Cd5Al3 (Amm2) by PET-OMat-S (machine-learned potential) → lowest optical phonon at the zone centre (negative if imaginary) 13.91 cm⁻¹
Ru2Nb3N5 (R-3m) by PET-OMAD-S (machine-learned potential) → lowest optical phonon at the zone centre (negative if imaginary) 68.51 cm⁻¹
Li2TaNbO6 (R-3) by SevenNet-l3i5 (machine-learned potential) → lowest optical phonon at the zone centre (negative if imaginary) -99.79 cm⁻¹
half-Heusler MgCuBi by PBEsol+SOC → lowest optical phonon at the zone centre (negative if imaginary) 140.6 cm⁻¹